Task: estimate the r2SCAN-D4//ωB97X-D3(BJ) result for the reaction CBr3(g) + e⁻ → CBr2(g) + Br⁻(g) (remark: not checked against measurements).
Answer: thermodynamic threshold energy at 0 K -0.85 eV

Q: What does scalar-relativistic r2SCAN give for the Sr + Pd system (two neutral atoms in free space) (lowest electronic state found, relative to the separate atoms) (remark: not checked against measurements)?
A: The interaction potential at an internuclear distance of 0.3 Å is 10450.7 eV, the interaction potential at an internuclear distance of 0.35 Å is 7100.5 eV, the interaction potential at an internuclear distance of 0.4 Å is 5038.2 eV, the interaction potential at an internuclear distance of 0.45 Å is 3539.3 eV, the interaction potential at an internuclear distance of 0.5 Å is 2551.2 eV and the interaction potential at an internuclear distance of 0.6 Å is 1438.9 eV.

Q: What does LAK on r2SCAN geometries give for an In atom (bonded to 5 O; 3.08 Å from the defect) at an O vacancy (charge +2; the missing O was bonded to 3 In and 1 Ga; nearest metals Ga at 2.1 Å, In at 2.4 Å, In at 2.4 Å, In at 2.6 Å and In at 3.1 Å) in amorphous InGaZnO4 of low density (5.53 g/cm³) (remark: such values missed their lab check, which had only other elements; a learned potential made the glass)?
A: The QCC C_Q for In-115 is -213 MHz.

Task: estimate the LAK on r2SCAN geometries result for an O atom (bonded to 1 In and 3 Zn; 3.23 Å from the defect) at an O vacancy (charge 0; the missing O was bonded to 3 In and 1 Zn; nearest metals Zn at 1.6 Å, In at 1.9 Å, In at 2.5 Å, In at 2.9 Å and In at 3.1 Å) in amorphous indium gallium zinc oxide with an atomic ratio of In:Ga:Zn = 3:1:2 (remark: such values missed their lab check; a learned potential made the glass; it may ionize in a larger cell).
Answer: ¹⁷O quadrupolar coupling constant C_Q 1.88 MHz